Simulation summary

compound & system & method & remark & quadrupole coupling C_Q of ⁶⁷Zn [MHz] \\
\hline
amorphous InGaZnO4 of low density (5.24 g/cm³) & Zn atom (bonded to 4 O at 1.93 to 2.10 Å), defect-free, quenched sample 7 & LAK on r²SCAN geometries & such values missed their lab check; a learned potential made the glass & 21.0 \\
amorphous 3:1:1 indium-gallium-zinc oxide & Zn atom (bonded to 4 O at 1.97 to 2.05 Å), no defects, quench #3 & HSE06 on r²SCAN geometries & such values missed their lab check; a learned potential made the glass & -10.2 \\